We ran CCSD(T)//PBE0-D3(BJ) on the gas-phase reaction SiH3(StBu) → SiH2 + tBuSH (remark: not checked against measurements; the saddle lies below the separated products) and found that its one-step enthalpic barrier at 298 K is 254.4 kJ mol⁻¹. We ran HSE06 on r²SCAN geometries on a recoil event initiated on the magnesium sublattice of cubic magnesium oxide (space group #225) (single 117 eV recoil event, 6 O nearest neighbours, 184-atom supercell at 0 K, initial velocity ~3° from [100] and 3° from the vector to one of those neighbours, aimed to miss the O atom 2.1 Å ahead by 0.1 Å) (remark: not checked against measurements) and found that its E_stored (relaxed defect configuration) is 9.75 eV. We ran PBE0-D3(BJ)//ωB97X-D3(BJ) on SiH3⁻ formation from ZnH(SiH3) by gas-phase DEA with loss of neutral ZnH (remark: not checked against measurements) and found that its thermochemical onset at 0 K is 1.53 eV. We ran a collision-limit estimate on ωB97M(2)//PBE0-D3(BJ) on the gas-phase reaction Mg(vinyl)Cl → MgCl + vinyl (remark: not checked against measurements) and found that its upper-bound log10 k(p→∞) at 200 °C, with k in s⁻¹ is -14.4, its upper-bound log10 k(p→∞) at 300 °C, with k in s⁻¹ is -8.8 and its upper-bound log10 k(p→∞) at 400 °C, with k in s⁻¹ is -4.8. We ran PBE0-D3(BJ) on r²SCAN+rVV10 geometries on the reaction Al-O + H2 → Al-H + H-O of one molecule with one Al-O bond in glassy Al2O3 (representative scissile bond of 1.79 Å, attacked Al center 5-fold coordinated by O, departing O 3-fold by Al, angled 121° and 129° from that bond) (remark: barely checked against measurements; a learned potential made the glass; probably about 0.2 eV too low, to judge by coupled cluster on molecules; the search is unsure in glasses with a metal; the attacked bond doesn't fully break; a higher saddle may lie on the way) and found that its relative TS energy ΔE_TS (w.r.t. the gas-phase reactant and guest-free glass) is 2.42 eV. We ran r²SCAN+rVV10 on a lone rhodium adatom at a B step on Rh(111) whose edge has tantalum in every second site (remark: this method missed its lab check on barriers; the slab's magnetism may be an artefact; the added element's arrangement is assumed) and found that its activation energy for adatom hopping on the upper terrace is 0.204 eV, its activation energy for adatom hopping along the foot of the step is 0.809 eV, its activation energy for hopping down over the step edge, starting at the upper edge is 0.463 eV, its step-edge (Ehrlich–Schwoebel) barrier for interlayer hopping, descent saddle minus terrace saddle is -0.159 eV, its exchange barrier for interlayer transport down the step, measured from the upper-edge site is 0.179 eV and its Ehrlich-Schwoebel (ES) barrier, exchange mechanism, as descent saddle minus terrace saddle is -0.443 eV. We ran HSE06-D3(BJ)//r²SCAN+rVV10 on the reaction Zn* + ZrCl4(g) → [1 Zr in Zn's place, with 2 Cl adsorbed]* + ZnCl2(g) at a top Zn atom (originally bonded to 3 O) on bare wurtzite ZnO(10-10) (1.34 nm² cell) (remark: not checked against measurements) and found that its calculated reaction energy of the conversion reaction is -3.01 eV. When the γ-line for a rigid shift of 1/2[1-10] on the (111) plane of cubic aluminum arsenide (space group #216) (shuffle-type slip, interplanar direction extended by 3%, energy counted with the work against the fixed normal stress) is calculated with HSE06 on r²SCAN geometries (remark: not checked against measurements), the unstable stacking-fault energy, also relaxed sideways is 1166 mJ/m².